{"formula": "tetragonal BaLa2F8", "sg": "P4/mmm, No. 123", "xc": "r²SCAN", "computed minimum direct band gap [eV]": 7.07}
{"formula": "tetragonal LaCuPO", "sg": "P4/nmm, No. 129", "xc": "r²SCAN", "modulus of rigidity [GPa]": 49.1, "modulus of elasticity [GPa]": 125, "Poisson's ratio ν": 0.27, "density ρ [g/cm3]": 6.06, "inverse volume compressibility [GPa]": 89.2, "universal anisotropy": 0.49}
{"formula": "triclinic C16H12O2S", "sg": "P-1, No. 2", "xc": "r2SCAN+rVV10", "S 3p PDOS per atom integrated over occupied states": 1.6, "S 3p-band center vs. VBM (occupied states) [eV]": -7.15}
{"formula": "tetragonal Y2TiMoO8", "sg": "I-4, No. 82", "xc": "r²SCAN", "Bader partial charge averaged over Y sites [e]": 2.31, "Bader partial charge averaged over Ti sites [e]": 2.27, "Bader partial charge averaged over Mo sites [e]": 2.81, "Bader partial charge averaged over O sites [e]": -1.21}
{"formula": "orthorhombic Tl2BeF4 (thallium fluoroberyllate)", "sg": "Pnma, No. 62", "xc": "r²SCAN", "average QTAIM atomic volume of Tl [Å3]": 27.1, "average QTAIM atomic volume of Be [Å3]": 1.3, "average QTAIM atomic volume of F [Å3]": 14.7}
{"formula": "rhombohedral Li4In3RhO8", "sg": "R-3m, No. 166", "xc": "r2SCAN shifted to the HSE06 gap", "long-wavelength refractive index": 1.99, "ion-clamped dielectric constant": 3.96, "index of refraction n for 589 nm light": 2.03, "optical anisotropy Δn in the long-wavelength limit": 0.085, "Δn at 589 nm": 0.093, "Abbe number V_d": 32}
{"formula": "tetragonal Sc2Mg2Ti", "sg": "I4/mmm, No. 139", "xc": "r²SCAN", "hyperbolic bandwidth [eV]": 0.00, "interband ε_2 averaged over 800–2500 nm": 43}
{"formula": "tetragonal MgAg2Sn", "sg": "P4/mmm, No. 123", "xc": "r²SCAN", "reflectance at 450 nm [%]": 74, "reflectance at 550 nm [%]": 68, "reflectance at 633 nm [%]": 64, "reflectance at 650 nm [%]": 63}
{"formula": "orthorhombic Y4AsTe3", "sg": "Cmmm, No. 65", "xc": "r2SCAN+rVV10", "V/N [Å^3/atom]": 27.9}
{"formula": "orthorhombic MnPd2O6", "sg": "Pnnm, No. 58", "xc": "r²SCAN", "energy separation to the next valence band of the same spin [eV]": 0.00}
{"formula": "monoclinic Ca3Ag4Al7", "sg": "C2/m, No. 12", "xc": "r²SCAN", "Bader partial charge averaged over Ca sites [e]": 1.37, "Bader partial charge averaged over Ag sites [e]": -1.76, "Bader partial charge averaged over Al sites [e]": 0.42}
{"formula": "Pd5Au5Al2", "sg": "C2/m", "xc": "r²SCAN", "average QTAIM atomic volume of Pd [Å3]": 16.8, "average QTAIM atomic volume of Au [Å3]": 18.5, "average QTAIM atomic volume of Al [Å3]": 6.4}
{"formula": "monoclinic Ba5Ag", "sg": "C2/m, No. 12", "xc": "r²SCAN", "V/N [Å^3/atom]": 55.3}
{"formula": "Zr4GaAlC2", "sg": "P-6m2", "xc": "r²SCAN", "interband imaginary permittivity ε″ at 3 eV": 13, "interband imaginary permittivity ε″ at 5 eV": 10}
{"formula": "monoclinic BiCrO4", "sg": "P2/c, No. 13", "xc": "r2SCAN+U+rVV10", "B_0 [GPa]": 73}
{"formula": "orthorhombic CeTe3 (cerium tritelluride)", "sg": "Cmcm, No. 63", "xc": "r2SCAN+rVV10", "Ce 5d PDOS per atom integrated over occupied states": 2.1, "Ce 4f PDOS per atom integrated over occupied states": 1.1, "centre of gravity of the occupied Ce 4f states with respect to the Fermi energy [eV]": -0.42, "Te 5s PDOS per atom integrated over occupied states": 1.8, "centre of gravity of the occupied Te 5s states with respect to the Fermi energy [eV]": -11.15, "Te 5p PDOS per atom integrated over occupied states": 4.2}
{"formula": "cubic NiHf2S4", "sg": "Fd-3m, No. 227", "xc": "HSE06", "computed energy band gap [eV]": 0.00}
{"formula": "hexagonal BaCa2Y6O12", "sg": "P-6, No. 174", "xc": "r2SCAN shifted to the HSE06 gap", "refractive index perpendicular to the c axis at 589 nm": 1.95, "n_c(589 nm)": 1.97}
{"formula": "Na4OIBr", "sg": "I4mm", "xc": "r²SCAN", "E_f [eV per atom]": -1.54}
{"formula": "CePd3As2", "sg": "C2/m", "xc": "r²SCAN", "ρλ product along the least favorable axis [×10⁻¹⁶ Ω m²]": 48.2}
{"formula": "CaY2HfAs4", "sg": "P2/m", "xc": "r²SCAN", "reflectance at 450 nm [%]": 37, "reflectance at 550 nm [%]": 40, "reflectance at 633 nm [%]": 39, "reflectance at 650 nm [%]": 39}
{"formula": "orthorhombic SrMgF4 (strontium magnesium fluoride)", "sg": "Cmc21, No. 36", "xc": "r²SCAN", "electron density-of-states effective mass [m0]": 0.57, "conduction band effective density of states N_c at 300 K [cm^-3]": 1.1e+19, "energy difference between the first and second conduction bands [eV]": 1.98, "effective hole mass [m0]": 7.6, "density-of-states mass m_d* for holes [m0]": 16, "N_v at 300 K [cm^-3]": 1.6e+21}
{"formula": "trigonal AgNiGaF6", "sg": "P-31c, No. 163", "xc": "r2SCAN+U", "effective mass of electrons [m0]": 0.52}
{"formula": "trigonal Ba3CdGe2O8", "sg": "P-3m1, No. 164", "xc": "r2SCAN + SOC", "spin splitting ΔE_VB [meV]": 0.00, "spin-splitting parameter α of the valence band [eV Å]": 0.00, "conduction-band spin splitting [meV]": 0.00, "k-linear conduction-band spin-splitting coefficient [eV Å]": 0.00}
{"formula": "Sr2Mg4Zn3Al", "sg": "P-4m2", "xc": "r²SCAN", "ρλ product along the least favorable axis [×10⁻¹⁶ Ω m²]": 19.6}
{"formula": "rhombohedral Bi10Se3", "sg": "R-3m, No. 166", "xc": "r2SCAN+rVV10", "interband imaginary permittivity ε″ at 0.5 eV": 44, "interband imaginary permittivity ε″ at 0.75 eV": 31, "interband imaginary permittivity ε″ at 1 eV": 29, "interband imaginary permittivity ε″ at 1.25 eV": 28, "interband imaginary permittivity ε″ at 1.5 eV": 31, "interband imaginary permittivity ε″ at 2 eV": 37}
{"formula": "BaSrBr2F2", "sg": "P4mm", "xc": "r²SCAN", "energy separation between the two highest valence bands [eV]": 0.00}
{"formula": "orthorhombic BaPdSn4", "sg": "Cmcm, No. 63", "xc": "r²SCAN", "first-neighbor distance r(Pd–Sn) [angstrom]": 2.67, "first-neighbor distance r(Sn–Sn) [angstrom]": 3.02, "first-neighbor distance r(Ba–Sn) [angstrom]": 3.46}
{"formula": "tetragonal Sr2PdAlO6", "sg": "I4/m, No. 87", "xc": "r²SCAN", "μ_Pd [μB]": 0.24}
{"formula": "tetragonal PbTe3", "sg": "I4/mmm, No. 139", "xc": "r2SCAN+rVV10", "unscreened free-carrier plasma energy ħω_p [eV]": 7.87, "lowest of the three principal unscreened plasma energies [eV]": 7.53, "lowest-energy plasmon [eV]": 5.38, "plasmonic figure of merit −ε′/ε″ at 633 nm": 0.02, "total solar absorptance of an opaque surface [%]": 22, "luminous transmittance T_lum for a 10 nm thin film [%]": 14}
{"formula": "tetragonal Y3Co4B4N3", "sg": "I4/mmm, No. 139", "xc": "r²SCAN", "unscreened free-carrier plasma energy ħω_p [eV]": 2.30, "lowest of the three principal unscreened plasma energies [eV]": 1.48, "lowest-energy plasmon [eV]": 14.40, "total solar absorptance of an opaque surface [%]": 50, "luminous transmittance T_lum for a 10 nm thin film [%]": 31, "hyperbolic bandwidth [eV]": 0.00}
{"formula": "monoclinic Au6ZnSn", "sg": "C2/m, No. 12", "xc": "r²SCAN", "remark": "elastically unstable", "elastic tensor component C44 [GPa]": 18.8, "elastic tensor component C55 [GPa]": 19.5, "elastic tensor component C66 [GPa]": -12.0, "elastic tensor component C15 [GPa]": 7.6, "elastic tensor component C25 [GPa]": 5.9, "elastic tensor component C35 [GPa]": 6.0}